Computed values

r2SCAN meta-GGA predicts that MoNi7 (P-6m2) has a formation energy of 0.06 eV/atom.

r2SCAN meta-GGA predicts that W$_{4}$TiTa (C2/m, No. 12) has a formation energy of -0.08 eV/atom.

r2SCAN+rVV10 gives CaLaPt2Si4 (Amm2) a formation energy of -0.97 eV/atom.

PET-OMat-S (machine-learned potential) predicts that Ni$_{6}$Pt$_{2}$LaCaB$_{2}$ (P6/mmm, No. 191) has a formation energy of -0.53 eV/atom.